r2SCAN+rVV10 run on fcc Pd(110) with a cubic La₂Hf₂O₇(110) overlayer (remark: an idealized interface; this method failed its lab check) finished: clamped-ion interfacial 1/C = 4.0 m²/F, clamped-ion EOT penalty = 1.4 Å
HSE06 run on Pt(311) contact on GaN(101̄0) with Ga replaced by Al at the interface, 2D concentration of 2.02×10¹⁴ atoms per cm² (remark: an idealized interface; the same calculation in r2SCAN failed its lab check on Si and Ge) finished: segregation energy E_seg from the GaN interior = -0.08 eV, change in n-type Schottky barrier height (doped − undoped) = 0.02 eV
r2SCAN+rVV10 with HSE06 band edges run on Ru(0001) on NaTaO3(001) (orthorhombic perovskite structure) finished: barrier height Φ_Bn = 0.48 eV
r2SCAN+rVV10 run on Pm-3m YPd3(110) on Pnma LaLuO3(100) (remark: this method failed a lab check: work of separation) finished: ideal work of separation = 2.22 J m-2
r2SCAN with HSE06 band edges run on Pt₇Cu/GaP(100) Schottky contact (remark: this method failed its lab check) finished: barrier height Φ_Bn = 1.21 eV, barrier height Φ_Bp = 1.03 eV
r2SCAN+rVV10 with HSE06 band edges run on cubic CdS(110)/orthorhombic Sr₂Nb₂O₇(010) finished: VBM of CdS relative to Sr₂Nb₂O₇ = 2.12 eV, CBM of CdS relative to Sr₂Nb₂O₇ = 0.18 eV
r2SCAN with hybrid band edges run on a-Ti₀.₈Sc₀.₂O₁.₃₈N₀.₃₅/GaN stack (remark: a learned potential made the glass; this method failed a lab check: barrier for electrons) finished: conduction band discontinuity (Ti₀.₈Sc₀.₂O₁.₃₈N₀.₃₅ relative to GaN) = 0.408 eV
r2SCAN+rVV10 with HSE06 band edges run on tetragonal Ni₃P(100) contact to cubic SrTiO₃(100) (remark: this method failed a lab check: a barrier's change between two metals on one substrate) finished: barrier height Φ_Bn = 0.44 eV, barrier height Φ_Bp = 2.90 eV
r2SCAN+rVV10 with HSE06 band edges run on hexagonal Ru(101̄1) contact to orthorhombic AlInN₂(010) [wurtzite (10-10)] (remark: this method failed a lab check: a barrier's change between two metals on one substrate) finished: barrier height Φ_Bn = 0.48 eV, barrier height Φ_Bp = 2.04 eV
r2SCAN+rVV10 run on Au(001) in contact with MgF₂(100) (rutile structure) finished: metal–substrate distance = 2.75 Å
r2SCAN+rVV10 run on tetragonal MgAs₄(100) with a bcc W(110) overlayer finished: shortest interatomic distance across the interface = 2.53 Å, dipole-induced potential shift at the interface = 0.42 eV
dielectric-dependent PBE0 run on a-Ga₀.₆Y₀.₄O₁.₂₉N₀.₁₄/4H-SiC stack (remark: a learned potential made the glass) finished: calculated band gap of the dielectric = 4.812 eV
r2SCAN+rVV10 run on orthorhombic BaZnF₄(010) with a hexagonal Al₅C₃N(0001) overlayer finished: ideal work of separation = 0.60 J m-2, shortest interatomic distance across the interface = 1.97 Å, dipole-induced potential shift at the interface = 1.12 eV
r2SCAN+rVV10 with HSE06 band edges run on 1L-ZrSe₂ contacted by Al(111) (remark: this method failed a lab check: a barrier's change between two contacts, against spectra) finished: barrier height Φ_Bn = 0.24 eV, barrier height Φ_Bp = 0.803 eV
HSE06 with r2SCAN's spin-orbit shift run on phosphorene/MoSeS vdW heterojunction finished: calculated band gap of MoSeS = 1.938 eV, calculated band gap of phosphorene = 1.554 eV
r2SCAN run on Ga in place of Si at the interface of WSi2(110) on Si(111), 0.49×10¹⁴ per cm² (remark: a nearly equal site gives another shift; the contact is strongly strained; an idealized interface; this method failed its lab check) finished: segregation energy relative to bulk silicon = -0.75 eV, segregation energy E_seg from the WSi₂ interior = -0.69 eV
r2SCAN+rVV10 run on R-3c InBO3(10-14) on P41212 SiO2(001) finished: shortest interatomic distance across the interface = 1.56 Å
r2SCAN+rVV10 run on tetragonal ThOS(001) with a defect chalcopyrite ZnIn₂Se₄(100) overlayer finished: ideal work of separation = 0.35 J m-2, shortest interatomic distance across the interface = 2.64 Å, dipole-induced potential shift at the interface = 0.35 eV
r2SCAN+rVV10 run on trigonal Li₂ZrF₆(101̄0) with a bcc Ta(110) overlayer (remark: this method failed a lab check: work of separation) finished: ideal work of separation = 0.40 J m-2
r2SCAN+rVV10 run on cubic TiPtGe(110) with a cubic Mo₃Ge(110) overlayer (remark: this method failed a lab check: work of separation) finished: ideal work of separation = 4.35 J m-2
r2SCAN+rVV10 with HSE06 band edges run on tetragonal Cu₂HgSiTe₄(001)/orthorhombic Sb₂Se₃(100) finished: VBM of Cu₂HgSiTe₄ relative to Sb₂Se₃ = 1.01 eV, CBM of Cu₂HgSiTe₄ relative to Sb₂Se₃ = 0.36 eV
r2SCAN+rVV10 run on P4/nmm HfSiS(001) on P-6m2 InSe(0001) finished: shortest interatomic distance across the interface = 3.57 Å, dipole-induced potential shift at the interface = 0.02 eV
r2SCAN+rVV10 run on R-3m Sr3V2O8(0001) on R-3c Ga2O3(01-12) finished: ideal work of separation = 1.21 J m-2, shortest interatomic distance across the interface = 1.95 Å, dipole-induced potential shift at the interface = -3.11 eV
r2SCAN+rVV10 run on tetragonal Sr₃Ti₂O₇(001) with a tetragonal TiH₂(101) overlayer (remark: this method failed a lab check: work of separation) finished: ideal work of separation = 0.96 J m-2
r2SCAN+rVV10 run on monoclinic YNbO₄(221̄) with an orthorhombic La₃TaO₇(110) overlayer finished: ideal work of separation = 1.54 J m-2, shortest interatomic distance across the interface = 2.28 Å, dipole-induced potential shift at the interface = -1.23 eV
a dielectric-dependent hybrid with spin–orbit coupling run on Sr0.5Pb0.5SnO3/Ba0.5Pb0.5Zr0.5Ge0.5O3 on NdScO3(001) (remark: this method failed a lab check: barrier for electrons) finished: CBM of Ba₀.₅Pb₀.₅Zr₀.₅Ge₀.₅O₃ relative to Sr₀.₅Pb₀.₅SnO₃ = 0.985 eV
r2SCAN run on Zr₂Ag/SiGe(100) Schottky contact finished: interface energy per unit area = -0.78 J m-2
r2SCAN+rVV10 run on PtTe₂/WSSe vdW heterojunction finished: binding energy per unit area = 15.69 meV/Å^2, d_int = 3.691 Å, interface dipole (ID) = 0.036 eV
r2SCAN+rVV10 run on orthorhombic BaSiO₃(001) with a monoclinic MoO₂(010) overlayer (remark: this method failed a lab check: work of separation) finished: ideal work of separation = 0.85 J m-2
r2SCAN+rVV10 run on orthorhombic Sr₂Sn(001) with a C15 YPt₂(100) overlayer finished: shortest interatomic distance across the interface = 2.65 Å, dipole-induced potential shift at the interface = 1.91 eV
r2SCAN+rVV10 with HSE06 band edges run on tetragonal Nb₅Te₄(100) contact to monoclinic As₂Se₃(010) (remark: this method failed a lab check: a barrier's change between two metals on one substrate) finished: barrier height Φ_Bn = 0.62 eV, barrier height Φ_Bp = 1.35 eV
HSE06 with spin–orbit coupling run on interface of ZnS₀.₃₇₅Se₀.₆₂₅ with GaAs₀.₇₅P₀.₂₅ on a (110) GaAs substrate (remark: this method failed a lab check: barrier for electrons) finished: CBM of GaAs₀.₇₅P₀.₂₅ relative to ZnS₀.₃₇₅Se₀.₆₂₅ = 0.074 eV